DFT results

amorphous SiO2 with 4.1 OH/nm², Mo(CO)6 adsorbed on a full inhibitor layer of butanoic acid (bound by nPrCOOH + OH* → C4H7O2* + H2O; 3.4 per nm²), less one molecule per cell,, 10 Pa gas pressure, 1.45 nm² cell
functional: transition-state theory on HSE06-D3(BJ)//r²SCAN+rVV10
remark: not checked against measurements; one patch of a glass that a learned potential made; the slab has a lower form; with estimated vibrations
log10 θeq of the intact molecule at 250 °C, neglecting reactions: -6.1

bare W(110), (cyclopentadienyl)tris(dimethylamido)hafnium adsorbed on a full inhibitor layer of 2,2,6,6-tetramethyl-3,5-heptanedione (enol) (bound by Hthd → C11H19O2* + ½ H2; 1.3 per nm²), less one molecule per cell,, 1.48 nm² cell, gas at 10 Pa
functional: transition-state theory on rev-vdW-DF2//r²SCAN+rVV10
remark: not checked against measurements; with estimated vibrations
log10 θeq of the intact molecule at 250 °C, neglecting reactions: 0.0

bare TiN(100), MoOCl4 adsorbed on a full inhibitor layer of ethanol (bound by EtOH → C2H5O* + ½ H2; 6.7 per nm²), less one molecule per cell,, 1.78 nm² cell, gas at 10 Pa
functional: transition-state theory on rev-vdW-DF2//r²SCAN+rVV10
remark: not checked against measurements; with estimated vibrations
log10 θeq of the intact molecule at 400 °C, neglecting reactions: -0.4

amorphous Al2O3 with 7.2 OH/nm², bis(cyclopentadienyl)ruthenium adsorbed, 10 Pa gas pressure, 1.11 nm² cell
functional: transition-state theory on HSE06-D3(BJ)//r²SCAN+rVV10
remark: not checked against measurements; one patch of a glass that a learned potential made; the slab has a lower form
log10 θeq of the intact molecule at 250 °C, neglecting reactions: -3.8

non-crystalline Si3N4 with 4.3 surface NH2 and 4.3 surface NH per square nanometer, tricarbonyl(trimethylenemethane)ruthenium adsorbed on a full inhibitor layer of benzoic acid (bound by PhCOOH + NH2* → C7H5O2* + NH3; 4.3 per nm²), less one molecule per cell,, 10 Pa gas pressure, 1.16 nm² cell
functional: transition-state theory on HSE06-D3(BJ)//r²SCAN+rVV10
remark: not checked against measurements; one patch of a glass that a learned potential made; the slab has a lower form; with estimated vibrations
log10 θeq of the intact molecule at 250 °C, neglecting reactions: -8.6

clean Ru(0001), (1-ethyl-1,4-cyclohexadiene)(ethylbenzene)ruthenium adsorbed on a full inhibitor layer of butylphosphonic acid (bound by BuPO3H2 → PC4H10O3* + ½ H2; 5.7 per nm²), 10 Pa gas pressure, 1.57 nm² cell
functional: transition-state theory on rev-vdW-DF2//r²SCAN+rVV10
remark: not checked against measurements; crowded by its periodic images; the reference layer relaxed to a lower form; with estimated vibrations
log10 θeq of the intact molecule at 250 °C, neglecting reactions: -9.4

amorphous HfO2 with 6.7 OH/nm², WCl5 adsorbed, 10 Pa gas pressure, 1.19 nm² cell
functional: transition-state theory on rev-vdW-DF2//r²SCAN+rVV10
remark: not checked against measurements; includes a rearrangement of the surface; one patch of a glass that a learned potential made
log10 θeq of the intact molecule at 250 °C, neglecting reactions: 0.0

clean Mo(110), bis(tert-butylimido)bis(dimethylamido)molybdenum adsorbed on a full inhibitor layer of aniline (bound by aniline → C6H6N* + ½ H2; 2.6 per nm²), less one molecule per cell,, 10 Pa gas pressure, 1.54 nm² cell
functional: transition-state theory on r²SCAN+rVV10
remark: not checked against measurements; with estimated vibrations
log10 θeq of the intact molecule at 250 °C, neglecting reactions: -5.7

hydroxylated monoclinic ZrO2 (-111) surface with a bridging OH density of 4.5 nm⁻², tetrakis(dimethylamido)zirconium adsorbed on a full inhibitor layer of acetic acid (bound by AcOH + OH* → C2H3O2* + H2O; 4.5 per nm²), less one molecule per cell,, 10 Pa gas pressure, 1.33 nm² cell
functional: transition-state theory on ωB97M-V//r²SCAN+rVV10
remark: not checked against measurements; with estimated vibrations
log10 θeq of the intact molecule at 250 °C, neglecting reactions: -6.8